First-principles data

At the GGA-PBEsol level, Ge3C (P3m1) shows a compression modulus of 94 GPa.
Experiment gives VO2 (P21/c) a work function of 4.81 eV. According to LDA, the (100) surface of rutile VO2 (P42/mnm) (11.5 Å film) has an electron work function of 5.96 eV.